First-principles data

Task: estimate the r2SCAN + T-matrix and Boltzmann transport result for Li on In's site in ZnInGaO4 (R3m) (ordered model, charge -2, no free-carrier scattering, 1e20 defects/cm³, averaged over directions) (remark: this method missed its lab check on dopants that give free carriers; the defect's scattering is probably a little low; the real, disordered material conducts heat much less well; probably a little high, from the phonon mesh; rough, as an atom is too loosely held to be harmonic).
Answer: κ_L reduction at room temperature 21 % and additional thermal resistivity at room temperature 11 m K/kW

Task: estimate the r2SCAN result for NaAlGe (P4/nmm, tetragonal) (r2SCAN-relaxed structure).
Answer: ⟨v_F⟩ 4.53 ×10⁵ m/s

Q: What does rev-vdW-DF2//r2SCAN+rVV10 give for the etch step (*Si)3Si(CH3) + H2O(g) + H2O(g) → (*Si)2Si(CH3)(OH) + *SiH + H2O(g) (H2O breaking the Si-Si back bond, with a second H2O as the proton's relay) on Si(111), with one CH3 on each top Si atom (1.15 nm² cell) (remark: not checked against measurements)?
A: The ΔE_ads of the co-adsorbed reactant pair (negative if favorable) is -0.45 eV, the ΔE (separated reactants → separated products) is 0.82 eV, the reaction energy ΔE_r (free reactants to adsorbed products, desorption excluded) is 0.52 eV and the desorption energy of the gas-phase product is 0.30 eV.

Task: estimate the HSE06 on r2SCAN+rVV10 geometries result for B1-phase AlN with Dy occupying 33.3% of cation sites (cell and ions relaxed to zero stress, single Al32Dy16N48 SQS cell) (remark: this method missed its lab check; 4f levels left out).
Answer: calculated bandgap energy (counting any defect levels) 2.68 eV

Q: What does DD-RSH-CAM give for an interstitial aluminum atom (Al_i) in rhombohedral indium monoselenide (remark: a lower state may be missing; a further charge may be stable; this method missed its lab check)?
A: The lowest stable charge state is 0.00 e.

Q: What does LC-ωPBE-D3(BJ)/SMD//B3LYP-D4 give for the aqueous cleavage of the Si-N bond of Si(NH2)2-NH in the ring Si(NH2)2NH(SiH2NH) (a cluster model of silicon nitride) by OH⁻ (3 further explicit waters, etchant at 1 mol/L, associative path) (remark: this method missed its lab check)?
A: The Gibbs free energy of the reactant complex relative to the separated reactants at 25 °C is 33.6 kJ/mol, the ΔG at 25 °C from the separated reactants to the first transition state (Si–O bond formation with hydrogen transfer) is 61.1 kJ/mol, the free energy ΔG of the reaction intermediate referenced to infinitely separated reactants (adduct, 25 °C) is 13.2 kJ/mol, the free energy of the second transition state (Si–N bond breaking and hydrogen transfer) with respect to the isolated reactants at 25 °C is 18.4 kJ/mol and the relative Gibbs energy of the post-reaction complex (25 °C, separated reactants as zero) is -79.5 kJ/mol.

Q: What does r2SCAN+rVV10//rev-vdW-DF2 give for the step AlH(CH3)2I* + Cu* → AlH(CH3)I* + Cu(CH3)* on the Al-terminated (001) facet of the θ phase of CuAl2 (remark: this method puts whole depositions too far uphill; the surface itself rearranges)?
A: The ΔE_r (each adsorbed species calculated separately) is -0.01 eV.

Task: estimate the PBEsol result for the perovskite phase of LaLuO3 ((001) thin film, -3% in-plane biaxial strain, P21/m, pseudocubic setting with a ≤ b, single domain, clamped cell, 0 K) (remark: not checked against measurements).
Answer: average static dielectric constant 32.9, static out-of-plane permittivity 37.3, a-axis static dielectric constant 22.1, static dielectric constant along b 39.4 and static dielectric constant along c 37.2

Q: What does RPBE//rev-vdW-DF2 give for the reaction Ti(C2H5)CpCl2* → Ti(C2H4)CpCl2* + H* on Al-terminated γ-TiAl(110) (remark: may include the slab's own magnetism; the barrier may be too low, as DFT didn't follow the whole path; the barrier may be far too high, as the path may not begin at the reactant's lowest pose)?
A: The E_a from the adsorbed reactant is 0.91 eV.

Q: What does HSE06 give for interstitial O in monoclinic HfO2 (P21/c) (charge +1, spin 1/2, about C1 symmetry, nucleus: O with 1 O at 1.38 Å and 3 Hf at 2.17 to 2.77 Å, part of the defect and with the most spin)?
A: The ¹⁷O principal hyperfine coupling constant (smallest in magnitude) is 57.8 MHz, the intermediate-magnitude principal value of the ¹⁷O hyperfine tensor is 59.6 MHz, the ¹⁷O principal hyperfine coupling constant (largest in magnitude) is -248 MHz and the A_iso^core(¹⁷O) is 88.4 MHz.

Q: What does HISS + transition-state theory with a kT/h prefactor give for a regular Hf-O bond near the interface of HfO2/nitrided SiO2 on Si(001) (1.1 Å into the amorphous SiO2 from interface 2, the first interface of SiO2 with HfO2, total charge 0, reaction: Hf-O + H2O → Hf-OH + H-O) (remark: one path at one site in one model; no saddle lies above both ends; not checked against measurements)?
A: The lg(k_f/s⁻¹), ZPE-corrected, at 125 °C is -14.7 and the lg(k_f/s⁻¹), ZPE-corrected, at 400 °C is -3.2.

Q: What does rev-vdW-DF2 give for the bond-breaking step that turns adsorbed CNH2 into adsorbed CNH plus hydrogen adatom on Hf/N-terminated HfN(100) (remark: the program warned about an electronic state)?
A: The d_TS(N-H), breaking bond is 1.29 Å, the magnitude of the TS imaginary frequency with the slab atoms held fixed is 972 cm⁻¹, the total net Bader charge of the adsorbed species in the TS geometry is -1.15 e and the zero-point vibrational energy correction to the forward reaction barrier is -0.19 eV.

Task: estimate the r2SCAN-D4//ωB97X-D3(BJ) result for the gas-phase ion-pair formation e⁻ + Ta(NtBu)H3 → Ta(NtBu)H2⁺ + H⁻ + e⁻ (remark: not checked against measurements).
Answer: 0 K thermochemical threshold energy 9.63 eV

Q: What does r2SCAN + SOC give for TaRhP (Pnma) (r2SCAN structure, axes b < a < c)?
A: The product of bulk resistivity and electron mean free path for current along a, with constant mean free path is 18.1 ×10⁻¹⁶ Ω m², the ρ₀λ product along b (constant mean free path approximation) is 16.9 ×10⁻¹⁶ Ω m², the (ρ₀λ)_c, constant mean free path is 15.7 ×10⁻¹⁶ Ω m² and the ρλ (constant λ, from direction-averaged σ) is 16.8 ×10⁻¹⁶ Ω m².

Task: estimate the B2GP-PLYP-D3(BJ)//ωB97X-D3(BJ) result for AlCl(OH)(g) dissociating to AlCl(g) and OH(g) (remark: not checked against measurements).
Answer: dissociation energy at 0 K 3.42 eV

Task: estimate the transition-state theory on optB88-vdW//r2SCAN+rVV10 result for the reaction O-[C3H9Si]* + Ru(EtCp)2 → O-Ru(EtCp)* + [C3H9Si]EtCp (Ru(EtCp)2 = bis(ethylcyclopentadienyl)ruthenium) at a full inhibitor layer of (diethylamino)trimethylsilane (bound by SiMe3(NEt2) + H* → SiC3H9* + C4H11N; 2.8 per nm²) on amorphous SiO2 with 4.1 OH per nm² (1.45 nm² cell, gas at 10 Pa) (remark: not checked against measurements; a structure isn't fully relaxed; from a constrained structure, not a true saddle; one patch of a glass that a learned potential made; the slab has a lower form; with estimated vibrations).
Answer: activation energy of the reaction from the adsorbed state, from the local Arrhenius slope at 250 °C 2.94 eV, log10 of the rate constant from the adsorbed state in s⁻¹ at 250 °C -17.2 and log10 of the reactive sticking probability at 250 °C -28.2

Task: estimate the HSE06 on r2SCAN geometries result for an H atom (neighbours Ga at 1.84 Å (which has 3 O), Ga at 1.87 Å (3 O), Zn at 2.01 Å (4 O); nearest O at 2.80 and 2.80 Å) at an O vacancy holding one H (charge +1; as H on metal; the missing O was bonded to 2 Ga and 1 Zn; nearest metals Zn at 1.9 Å, Ga at 1.9 Å, Ga at 1.9 Å, Ga at 3.2 Å and Ga at 3.4 Å) in amorphous In-Ga-Zn oxide (In:Ga:Zn = 1:1:4) (remark: such values missed their lab check, which had only other elements; a learned potential made the glass).
Answer: ²H quadrupolar coupling constant (C_Q) -0.039 MHz and EFG asymmetry parameter η 0.80

Task: estimate the PBEsol result for a 5-atom W cluster on bare cubic TaN(100), distorted (remark: a soft, vacancy-free slab, unlike the real crystal; the same calculation in r2SCAN+rVV10 missed its lab check; reactions weren't searched for, so a lower one may exist).
Answer: energy of the surface-bond-breaking configuration relative to the lowest-energy intact configuration -0.83 eV

Q: What does r2SCAN+rVV10 give for polar orthorhombic (Pca21) ZrO2 with Y on 12.5% of the cation sites and Nb on 12.5% of the cation sites (stress-free, one quasi-random Zr24Y4Nb4O64 cell, uniform polarization reversal with the polar and spacer layers swapping roles) (remark: not checked against measurements)?
A: The energy barrier to polarisation reversal, ΔE_b is 23.3 meV per formula unit, the total energy change on polarization reversal with the dopant configuration frozen is -5.5 meV per formula unit and the c-axis spontaneous polarization, half the polarization change on switching is 52.0 μC/cm2.

Q: What does rev-vdW-DF2//r2SCAN+rVV10 give for the reaction [C4H7O2]* + MoO2Cl2 → Cl* + [C4H7O2]MoO2Cl at a full inhibitor layer of butanoic acid (bound by nPrCOOH + NH2* → C4H7O2* + NH3; 4.3 per nm²), less one molecule per cell, on amorphous Si3N4 with 4.3 NH2 and 4.3 NH per nm² (1.16 nm² cell) (remark: not checked against measurements; an unconfirmed saddle; its edge-sharing tetrahedra may be unusually reactive; one patch of a glass that a learned potential made; the slab has a lower form)?
A: The apparent activation energy relative to the separated reactants is 0.94 eV and the E_TS − E_IS, with the adsorbed state as initial state (IS) is 1.60 eV.

Task: estimate the r2SCAN-D4//ωB97X-D3(BJ) result for the gas-phase dissociative ionization e⁻ + 1-C4F8 → CF3CFCFCF2 + F⁺ + 2 e⁻ (parent molecule: octafluoro-1-butene).
Answer: 0 K thermochemical threshold energy 21.82 eV

Task: estimate the r2SCAN+rVV10 + harmonic transition-state theory on rescaled rev-vdW-DF2 geometries and vibrations result for inward diffusion of O at the Al/Sc-terminated Al3Sc(111) surface (1.1 O atoms/nm², from its most stable site on the surface to that up to 2.15 Å deep) (remark: not checked against measurements).
Answer: log₁₀ rate constant (s⁻¹) at 200 °C -4.7, log₁₀ rate constant (s⁻¹) at 300 °C -1.6 and log₁₀ rate constant (s⁻¹) at 400 °C 0.6

Task: estimate the r2SCAN result for sigma-5 (210)[001] symmetric tilt grain boundary in fcc Rh with H impurity (A = 0.81 nm² per solute) (remark: this method missed its lab check).
Answer: solute binding energy at the most stable site relative to an interstitial site in bulk Rh, negative if bound -0.46 eV

Q: What does RPBE//r2SCAN+rVV10 give for the reaction Si2H6(g) → Si2H5* + H* (dissociative adsorption; Si2H5 goes to the Ge atom and H to the Si atom) at the two atoms of one dimer (bare Si and bare Ge) on clean Si0.75Ge0.25(001)-2×1, strained to the lattice of Si (−1.0%) (2.36 nm² cell) (remark: r2SCAN+rVV10 missed its lab check on barriers; one random arrangement of the alloy)?
A: The surface reaction barrier from the adsorbed reactant, E_act is 0.32 eV, the TS energy vs. separated reactants is 0.46 eV, the activation energy of the reverse reaction is 1.60 eV and the energetic span of the reaction path (largest rise from any state to a later one) is 0.46 eV.

Q: What does transition-state theory on ωB97M-V//r2SCAN+rVV10 give for the reaction [C2H5O]* + Mo(NtBu)2(NMe2)2 → NMe2* + [C2H5O]Mo(NtBu)2(NMe2) (Mo(NtBu)2(NMe2)2 = bis(tert-butylimido)bis(dimethylamido)molybdenum) at a full inhibitor layer of ethanol (bound by EtOH + OH* → C2H5O* + H2O; 5.4 per nm²), less one molecule per cell, on amorphous Al2O3 surface with an OH density of 7.2 nm⁻² (in-plane cell area 1.11 nm², pressure of the gas 10 Pa) (remark: not checked against measurements; crowded by its periodic images; from a constrained structure, not a true saddle; one patch of a glass that a learned potential made; the constraint may raise the top; the slab has a lower form; with estimated vibrations)?
A: The activation energy of the reaction from the adsorbed state, from the local Arrhenius slope at 250 °C is 1.74 eV and the log10 of the rate constant from the adsorbed state in s⁻¹ at 250 °C is -8.7.

Task: estimate the r2SCAN+rVV10 result for one He atom in amorphous Zr2Al2O7 (at one cell's lowest site, centred 2.54 Å from the nearest atom of the undisturbed glass, closest contact He to O 2.57 Å) (remark: not checked against measurements; a learned potential made the glass).
Answer: gas insertion energy E_ins (w.r.t. the free gas, negative for binding) 0.16 eV and solution-energy zero-point correction ΔE_ZPE 0.05 eV

Task: estimate the r2SCAN+rVV10 result for an inhibitor layer of methanesulfonic acid (bound by MeSO3H → CH3SO3* + ½ H2) on bare TiN(100) surface (1.78 nm² slab cell, inhibitor loading 0.6 molecules/nm²).
Answer: mean d(O-Ti) of the bonds to the surface 2.15 Å, average Bader charge on each molecule's largest adsorbed fragment -0.82 e and change in cell dipole moment relative to the uninhibited surface, positive with the positive end outward -0.04 e Å

Task: estimate the ωB97M-V//r2SCAN+rVV10 result for the etch reaction HfF4(s) + NH3(g) → HfF4(NH3)(g) of HfF4(s) (C2/c) (remark: only r2SCAN+rVV10 has a lab check's verdict).
Answer: ΔE_overall per atom removed 1.66 eV

Task: estimate the PBEsol result for Pca2₁ ZrO2 with 12.5% Ga on cation sites, compensated by vacancies on 3.12% of O sites (zero external stress, single Zr28Ga4O62 SQS cell, concerted ferroelectric switching by O migration across the cation layers via Pbcm) (remark: the same calculation in r2SCAN+rVV10 missed its lab check; the polar phase is strongly distorted; includes an atom's hop to another site; real films switch at far lower fields).
Answer: intrinsic coercive field from the maximum slope of the switching path, forward 15.6 MV/cm and intrinsic coercive field from the maximum slope of the switching path, backward 12.9 MV/cm

Task: estimate the r2SCAN+rVV10 result for a shorted capacitor of tetragonal (P4mm) PbTiO3 (001) between Pt(001) electrodes (17 cation planes thick, ending in PbO, at -3% biaxial strain, fcc Pt strained to fit the film, abrupt single-domain model) (remark: not checked against measurements).
Answer: electric field across the film thickness (negative when opposing the polarisation) -2.2 MV/cm

Task: estimate the transition-state theory on r2SCAN+rVV10 result for one He atom in organosilicate glass (SiCOH) with CH2 as a quarter of its bridges (modelled as Si32C16O48H32) (at one cell's bottleneck, in a ring of 8 Si, 2 C and 6 O atoms, centred 1.22 Å from the nearest atom of the undisturbed glass, closest contact He to H 2.13 Å) (remark: not checked against measurements; the glass is a bond-switching model; uncertain by an order of magnitude or more; a real film may be far more permeable).
Answer: log₁₀[P/(mol m⁻¹ s⁻¹ Pa⁻¹)] (that cell, dilute gas, 25 °C) -16.2, log₁₀[P/(mol m⁻¹ s⁻¹ Pa⁻¹)] (that cell, dilute gas, 200 °C) -14.9 and log₁₀[P/(mol m⁻¹ s⁻¹ Pa⁻¹)] (that cell, dilute gas, 400 °C) -14.2

Task: estimate the r2SCAN+rVV10 result for the etch step (*C)3Si(OH) + HBr(g) → (*C)3SiBr + H2O(g) (HBr replacing OH) on 4H-SiC(0001) slab with one OH adsorbed on each top-layer Si atom (periodic slab with a lateral area of 0.98 nm²) (remark: on the hexagonally stacked one of this polytype's two terraces; the saddle covers only a later part of the step; the saddle may be that of another motion).
Answer: ΔE_ZPE, adsorbed reactant to TS 0.06 eV and vibrational zero-point correction to the saddle-point energy relative to the infinitely separated reactants 0.11 eV